DFT results

formula; symmetry; system; functional; remark; ΔE_sub [eV]
α-TeO₂; P4₁2₁2; Te-site Au, site fraction 1/8; PBEsol; -; 4.03
mullite-type Bi₂Al₄O₉; -; zinc incorporated on the aluminum sublattice (Zn_{Al}) (6-fold site), 1-in-8 replacement; r2SCAN; -; 6.36
Si₅GeSn₄; No. 119; phosphorus incorporated on the silicon sublattice (P_{Si}) (site 3 of 3), 1-in-15 replacement; PET-MAD-S 1.6 (machine-learned potential); -; 0.02
PtPdAgAl; No. 99; cadmium incorporated on the aluminum sublattice (Cd_{Al}), 1-in-8 replacement; optB88-vdW; doubtful: it includes the strain energy of another functional's geometry; 2.18
copper zinc tin sulphide; No. 121; palladium incorporated on the tin sublattice (Pd_{Sn}), 1-in-4 replacement; HSE06; doubtful: it includes the strain energy of another functional's geometry; 2.66
Ca8As5Se; I-4; Si substituting for As (site 1 of 2), 1 in 10; PET-OMat-S (machine-learned potential); -; 2.35
PuPt2; Fd-3m; Al substituting for Pt, 1 in 16; r2SCAN; -; -1.76
CaCu₂O₄; No. 53; mercury incorporated on the copper sublattice (Hg_{Cu}), 1-in-8 replacement; r²SCAN+D4; doubtful: it includes the strain energy of another functional's geometry; 2.07
Pd₈AuSn₆; No. 148; zinc incorporated on the palladium sublattice (Zn_{Pd}) (12-fold site), 1-in-16 replacement; MS1; doubtful: it includes the strain energy of another functional's geometry; -0.13
Ba₄SrInAl₅; No. 187; lanthanum incorporated on the barium sublattice (La_{Ba}) (14-fold site), 1-in-12 replacement; r2SCAN; doubtful; -0.53
3R-silver gallate; -; scandium incorporated on the gallium sublattice (Sc_{Ga}), 1-in-7 replacement; r2SCAN; -; -3.96
V₃Ni; No. 223; lead incorporated on the vanadium sublattice (Pb_{V}), 1-in-24 replacement; r²SCAN+SOC; doubtful: it includes the strain energy of another functional's geometry; 1.80